First-principles data

- LiLaZn2Ge2 (P-3m1, no. 164): r²SCAN Fermi-level DOS projected onto La 5d orbitals (per eV per La atom) 0.19, Fermi-level DOS projected onto La 4f orbitals (per eV per La atom) 0.063, Fermi-level DOS projected onto Zn 3d orbitals (per eV per Zn atom) 0.004, Fermi-level DOS projected onto Ge 4s orbitals (per eV per Ge atom) 0.003, Fermi-level DOS projected onto Ge 4p orbitals (per eV per Ge atom) 0.14
- Pd2Pt3Zn2 (C2/m, no. 12): r²SCAN Fermi-level DOS projected onto Pd 4d orbitals (per eV per Pd atom) 0.41, Fermi-level DOS projected onto Pt 5d orbitals (per eV per Pt atom) 0.67, Fermi-level DOS projected onto Zn 3d orbitals (per eV per Zn atom) 0.009
- ScTiRhPt (F-43m, no. 216): r²SCAN Fermi-level DOS projected onto Sc 3d orbitals (per eV per Sc atom) 0.50, Fermi-level DOS projected onto Ti 3d orbitals (per eV per Ti atom) 1.66, Fermi-level DOS projected onto Rh 4d orbitals (per eV per Rh atom) 0.65, Fermi-level DOS projected onto Pt 5d orbitals (per eV per Pt atom) 0.46
- BaZnGe (P63/mmc): r²SCAN Fermi-level DOS projected onto Ba 5d orbitals (per eV per Ba atom) 0.30, Fermi-level DOS projected onto Zn 3d orbitals (per eV per Zn atom) 0.005, Fermi-level DOS projected onto Ge 4s orbitals (per eV per Ge atom) 0.004, Fermi-level DOS projected onto Ge 4p orbitals (per eV per Ge atom) 0.18
- ordered Hf0.75Ti0.25 (P6_3/mmc, no. 194): r²SCAN Fermi-level DOS projected onto Hf 5d orbitals (per eV per Hf atom) 0.52, Fermi-level DOS projected onto Ti 3d orbitals (per eV per Ti atom) 0.94
- HfNiGa2 (Cmcm): r²SCAN Fermi-level DOS projected onto Hf 5d orbitals (per eV per Hf atom) 0.80, Fermi-level DOS projected onto Ni 3d orbitals (per eV per Ni atom) 0.52, Fermi-level DOS projected onto Ga 4s orbitals (per eV per Ga atom) 0.032, Fermi-level DOS projected onto Ga 4p orbitals (per eV per Ga atom) 0.17
- Y2S (P4/nmm, no. 129): r²SCAN+rVV10 Fermi-level DOS projected onto Y 4d orbitals (per eV per Y atom) 0.43, Fermi-level DOS projected onto S 3p orbitals (per eV per S atom) 0.041
- Pt2AgZn3 (P4/mmm, no. 123): r²SCAN Fermi-level DOS projected onto Pt 5d orbitals (per eV per Pt atom) 0.19, Fermi-level DOS projected onto Ag 4d orbitals (per eV per Ag atom) 0.043, Fermi-level DOS projected onto Zn 3d orbitals (per eV per Zn atom) 0.007
- Y8Sn3SbTe4 (R-3m, no. 166): r²SCAN+rVV10 Fermi-level DOS projected onto Te 5p orbitals (per eV per Te atom) 0.047
- BaSr2RuO6 (P2_1/c, no. 14): r²SCAN Fermi-level DOS projected onto Ba 5d orbitals (per eV per Ba atom) 0.042, Fermi-level DOS projected onto Sr 4d orbitals (per eV per Sr atom) 0.069, Fermi-level DOS projected onto Ru 4d orbitals (per eV per Ru atom) 1.43, Fermi-level DOS projected onto O 2p orbitals (per eV per O atom) 0.33
- ZrCu2 (P6/mmm, no. 191): r²SCAN Fermi-level DOS projected onto Zr 4d orbitals (per eV per Zr atom) 0.88, Fermi-level DOS projected onto Cu 3d orbitals (per eV per Cu atom) 0.075
- La2Ru2Ir3B4 (Fmmm, no. 69): r²SCAN Fermi-level DOS projected onto La 5d orbitals (per eV per La atom) 0.44, Fermi-level DOS projected onto La 4f orbitals (per eV per La atom) 0.10, Fermi-level DOS projected onto Ru 4d orbitals (per eV per Ru atom) 1.07, Fermi-level DOS projected onto Ir 5d orbitals (per eV per Ir atom) 0.34, Fermi-level DOS projected onto B 2p orbitals (per eV per B atom) 0.32
- Sc2Mn17C2 (C2/m, no. 12): r²SCAN Fermi-level DOS projected onto Sc 3d orbitals (per eV per Sc atom) 0.67, Fermi-level DOS projected onto Mn 3d orbitals (per eV per Mn atom) 0.52, Fermi-level DOS projected onto C 2p orbitals (per eV per C atom) 0.12
- ordered Ca2Mg0.5Zn0.5In (R-3m, no. 166): r²SCAN Fermi-level DOS projected onto Ca 3d orbitals (per eV per Ca atom) 0.36, Fermi-level DOS projected onto Zn 3d orbitals (per eV per Zn atom) 0.004, Fermi-level DOS projected onto In 5s orbitals (per eV per In atom) 0.013, Fermi-level DOS projected onto In 5p orbitals (per eV per In atom) 0.63
- SrGaGe (Imm2): r²SCAN Fermi-level DOS projected onto Sr 4d orbitals (per eV per Sr atom) 0.49, Fermi-level DOS projected onto Ga 4s orbitals (per eV per Ga atom) 0.062, Fermi-level DOS projected onto Ga 4p orbitals (per eV per Ga atom) 0.28, Fermi-level DOS projected onto Ge 4s orbitals (per eV per Ge atom) 0.049, Fermi-level DOS projected onto Ge 4p orbitals (per eV per Ge atom) 0.18
- PrZn2Al2 (I4/mmm, no. 139): r²SCAN Fermi-level DOS projected onto Pr 5d orbitals (per eV per Pr atom) 0.67, Fermi-level DOS projected onto Zn 3d orbitals (per eV per Zn atom) 0.011, Fermi-level DOS projected onto Al 3p orbitals (per eV per Al atom) 0.19
- Y2Ir2Ag (Immm, no. 71): r²SCAN Fermi-level DOS projected onto Y 4d orbitals (per eV per Y atom) 0.37, Fermi-level DOS projected onto Ir 5d orbitals (per eV per Ir atom) 0.49, Fermi-level DOS projected onto Ag 4d orbitals (per eV per Ag atom) 0.10
- LaY4Te5 (Immm): r²SCAN+rVV10 Fermi-level DOS projected onto La 5d orbitals (per eV per La atom) 0.90, Fermi-level DOS projected onto La 4f orbitals (per eV per La atom) 0.25, Fermi-level DOS projected onto Y 4d orbitals (per eV per Y atom) 0.96, Fermi-level DOS projected onto Te 5s orbitals (per eV per Te atom) 0.009, Fermi-level DOS projected onto Te 5p orbitals (per eV per Te atom) 0.082
- NiPdAgIn (F-43m, no. 216): r²SCAN Fermi-level DOS projected onto Ni 3d orbitals (per eV per Ni atom) 0.83, Fermi-level DOS projected onto Pd 4d orbitals (per eV per Pd atom) 0.27, Fermi-level DOS projected onto Ag 4d orbitals (per eV per Ag atom) 0.061, Fermi-level DOS projected onto In 5s orbitals (per eV per In atom) 0.064, Fermi-level DOS projected onto In 5p orbitals (per eV per In atom) 0.45
- Bi2CoO6 (P4_2/mnm, no. 136): r²SCAN+U Fermi-level DOS projected onto Bi 6s orbitals (per eV per Bi atom) 0.010, Fermi-level DOS projected onto Bi 6p orbitals (per eV per Bi atom) 0.004, Fermi-level DOS projected onto Co 3d orbitals (per eV per Co atom) 0.75, Fermi-level DOS projected onto O 2p orbitals (per eV per O atom) 0.071
- Ir6Zn5Ga (Immm, no. 71): r²SCAN Fermi-level DOS projected onto Ir 5d orbitals (per eV per Ir atom) 0.75, Fermi-level DOS projected onto Zn 3d orbitals (per eV per Zn atom) 0.033, Fermi-level DOS projected onto Ga 4s orbitals (per eV per Ga atom) 0.029, Fermi-level DOS projected onto Ga 4p orbitals (per eV per Ga atom) 0.17
- Sb3Se4 (C2/m, no. 12): r²SCAN+rVV10 Fermi-level DOS projected onto Sb 5s orbitals (per eV per Sb atom) 0.007, Fermi-level DOS projected onto Sb 5p orbitals (per eV per Sb atom) 0.29, Fermi-level DOS projected onto Se 4p orbitals (per eV per Se atom) 0.079
- Sr2YRh4Sn3 (P-4m2, no. 115): r²SCAN Fermi-level DOS projected onto Sr 4d orbitals (per eV per Sr atom) 0.43, Fermi-level DOS projected onto Y 4d orbitals (per eV per Y atom) 0.46, Fermi-level DOS projected onto Rh 4d orbitals (per eV per Rh atom) 0.39, Fermi-level DOS projected onto Sn 5s orbitals (per eV per Sn atom) 0.029, Fermi-level DOS projected onto Sn 5p orbitals (per eV per Sn atom) 0.40
- ScNi2P2 (P4/nmm, no. 129): r²SCAN Fermi-level DOS projected onto Sc 3d orbitals (per eV per Sc atom) 0.43, Fermi-level DOS projected onto Ni 3d orbitals (per eV per Ni atom) 0.36, Fermi-level DOS projected onto P 3p orbitals (per eV per P atom) 0.19
- MgTiPt14 (P4/mmm, no. 123): r²SCAN Fermi-level DOS projected onto Ti 3d orbitals (per eV per Ti atom) 0.51, Fermi-level DOS projected onto Pt 5d orbitals (per eV per Pt atom) 1.07
- Th2GeSe (R-3m, no. 166): r²SCAN+rVV10 Fermi-level DOS projected onto Th 6d orbitals (per eV per Th atom) 0.67, Fermi-level DOS projected onto Th 5f orbitals (per eV per Th atom) 0.40, Fermi-level DOS projected onto Ge 4s orbitals (per eV per Ge atom) 0.002, Fermi-level DOS projected onto Ge 4p orbitals (per eV per Ge atom) 0.13, Fermi-level DOS projected onto Se 4p orbitals (per eV per Se atom) 0.070
- LaNiZn2 (Cmcm): r²SCAN Fermi-level DOS projected onto La 5d orbitals (per eV per La atom) 0.63, Fermi-level DOS projected onto La 4f orbitals (per eV per La atom) 0.092, Fermi-level DOS projected onto Ni 3d orbitals (per eV per Ni atom) 0.32, Fermi-level DOS projected onto Zn 3d orbitals (per eV per Zn atom) 0.009
- Bi3MgZn2O8 (P-1, no. 2): r²SCAN Fermi-level DOS projected onto Bi 6s orbitals (per eV per Bi atom) 0.21, Fermi-level DOS projected onto Bi 6p orbitals (per eV per Bi atom) 0.052, Fermi-level DOS projected onto Zn 3d orbitals (per eV per Zn atom) 0.020, Fermi-level DOS projected onto O 2p orbitals (per eV per O atom) 0.22
- Ti3NiIr2GaAl2 (Amm2, no. 38): r²SCAN Fermi-level DOS projected onto Ti 3d orbitals (per eV per Ti atom) 0.26, Fermi-level DOS projected onto Ni 3d orbitals (per eV per Ni atom) 0.22, Fermi-level DOS projected onto Ir 5d orbitals (per eV per Ir atom) 0.064, Fermi-level DOS projected onto Ga 4s orbitals (per eV per Ga atom) 0.006, Fermi-level DOS projected onto Ga 4p orbitals (per eV per Ga atom) 0.10, Fermi-level DOS projected onto Al 3p orbitals (per eV per Al atom) 0.11
- AgAuZn4 (C2/m, no. 12): r²SCAN Fermi-level DOS projected onto Ag 4d orbitals (per eV per Ag atom) 0.029, Fermi-level DOS projected onto Au 5d orbitals (per eV per Au atom) 0.041, Fermi-level DOS projected onto Zn 3d orbitals (per eV per Zn atom) 0.005
- La2Pd4Ga3Sn (P-4m2, no. 115): r²SCAN Fermi-level DOS projected onto La 5d orbitals (per eV per La atom) 0.84, Fermi-level DOS projected onto La 4f orbitals (per eV per La atom) 0.089, Fermi-level DOS projected onto Pd 4d orbitals (per eV per Pd atom) 0.23, Fermi-level DOS projected onto Ga 4s orbitals (per eV per Ga atom) 0.061, Fermi-level DOS projected onto Ga 4p orbitals (per eV per Ga atom) 0.67, Fermi-level DOS projected onto Sn 5s orbitals (per eV per Sn atom) 0.025
- YTiS3 (P2_1/c, no. 14): r²SCAN Fermi-level DOS projected onto Y 4d orbitals (per eV per Y atom) 0.011, Fermi-level DOS projected onto Ti 3d orbitals (per eV per Ti atom) 0.15, Fermi-level DOS projected onto S 3p orbitals (per eV per S atom) 0.011